First-principles data

We ran r2SCAN+rVV10//rev-vdW-DF2 on the reaction Ru(CH2CHCHCH2)(PhEt)* → Ru(CH2CHCHCH)(PhEt)* + H* on Ru(10-15) precovered with 5.9 NH per nm² (1.69 nm² cell, PhEt: ethylbenzene) (remark: the same calculation in rev-vdW-DF2 missed its lab check on clean surfaces' barriers; the layer rearranges into a higher form than its reference, and a lower one may exist; the search may have missed a lower arrangement of the layer; it binds differently on the clean surface) and found that its ETS(covered) − ETS(clean), both relative to the gas phase is 1.87 eV.
When dissociation of one N(CH3)2 ligand from adsorbed Al(N(CH3)2)3, giving Al(N(CH3)2)2* and N(CH3)2*, on Al-terminated RuAl(100) at an Cl precoverage of 5.0 nm⁻² (cell cross-section 1.61 nm^2) is calculated with RPBE//rev-vdW-DF2 (remark: the layer rearranges into a higher form than its reference, and a lower one may exist; it binds differently on the clean surface), the ETS(covered) − ETS(clean), both relative to the gas phase is 1.20 eV.
When the reaction AlH3(N(CH3)3)* → AlH3* + N(CH3)3* on Rh(111) precovered with 1.9 acac per nm² (1.57 nm² cell, acac: acetylacetonate) is calculated with optB88-vdW//rev-vdW-DF2 (remark: the same calculation in rev-vdW-DF2 missed its lab check on clean surfaces' barriers; the barrier may be too high, as the path starts above the reactants' lowest state; the clean surface was searched harder than the layer; only an estimate, as no saddle converged; the clean surface's cell may differ in width), the ETS(covered) − ETS(clean), both relative to the gas phase is 1.05 eV.
We ran rev-vdW-DF2 on the reaction AlH3(N(CH3)3)* → AlH3* + N(CH3)3* on Ir(111) precovered with 3.1 acac per nm² (1.61 nm² cell, acac: acetylacetonate) (remark: this method missed its lab check on clean surfaces' barriers; the layer has a lower arrangement that the search missed; the barrier may be far too high, as the path may not begin at the reactant's lowest pose; the layer rearranges into a higher form than its reference, and a lower one may exist; the search may have missed a lower arrangement of the layer; only an estimate, as no saddle converged; the clean surface's cell may differ in width; the clean surface's value is doubtful) and found that its ETS(covered) − ETS(clean), both relative to the gas phase is 0.75 eV.
When the reaction H2* → 2 H* on Co/Si-terminated CoSi(100) precovered with 17.9 H per nm² (1.17 nm² cell) is calculated with rev-vdW-DF2 (remark: this method missed its lab check on clean surfaces' barriers; getting through the layer probably has a higher barrier; it binds differently on the clean surface), the ETS(covered) − ETS(clean), both relative to the gas phase is 0.28 eV.
When the reaction TiCpCl3* + H* → TiCl3* + CpH* on Si-terminated C54-TiSi2(111) precovered with 13.9 H per nm² (cell cross-section 1.36 nm^2) is calculated with optB88-vdW//rev-vdW-DF2 (remark: the same calculation in rev-vdW-DF2 missed its lab check on clean surfaces' barriers; the barrier may be too high, as the path starts above the reactants' lowest state; the surface itself rearranges; the layer rearranges into a higher form than its reference, and a lower one may exist; may include a further rebuilding of the surface; the clean surface's value is doubtful; only an estimate, as no saddle converged; further bonds break past the saddle), the ETS(covered) − ETS(clean), both relative to the gas phase is 2.31 eV.
When Ni(CH2CHCH2)2* → Ni(CH2CHCH2)(CH2CCH2)* + H* on δ-Ni2Si(100) (b < a < c), Ni-terminated, 4.8 I nm⁻² precoverage (cell cross-section 1.05 nm^2) is calculated with RPBE//rev-vdW-DF2 (remark: the barrier may be too high, as the path starts above the reactants' lowest state; the layer rearranges into a higher form than its reference, and a lower one may exist; it binds differently on the clean surface), the ETS(covered) − ETS(clean), both relative to the gas phase is 3.45 eV.
When the surface reaction HCOOH* → HCO* + OH* on the (110) facet of Mo precovered with 2.3 acac nm⁻² (1.75 nm² cell, acac: acetylacetonate) is calculated with r2SCAN+rVV10//rev-vdW-DF2 (remark: the same calculation in rev-vdW-DF2 missed its lab check on clean surfaces' barriers; the layer has a lower arrangement that the search missed; the clean surface's cell may differ in width), the ETS(covered) − ETS(clean), both relative to the gas phase is 0.85 eV.